a mean-field microkinetic model on RPBE//rev-vdW-DF2 (worse than guessing on published processes) predicts that thermal atomic layer deposition of W on W(110) with sequential W((CH$_{3}$)$_{3}$CN)2(N(CH$_{3}$)$_{2}$)2, NH$_{3}$ and H$_{2}$ pulses (doses: 10 Pa for 2 s then 100 Pa for 10 s then 100 Pa for 10 s, with 5 s purges) (remark: this model missed its lab check; the model has no sink for the precursor's carbon, so any that stays limits growth; no growth of W; that may be false, as this functional puts deposition too far uphill) has a net W growth per cycle (100 °C) of 0.00 atoms/nm², a net W growth per cycle (200 °C) of 0.00 atoms/nm², a net W growth per cycle (300 °C) of 0.00 atoms/nm² and a net W growth per cycle (400 °C) of 0.00 atoms/nm².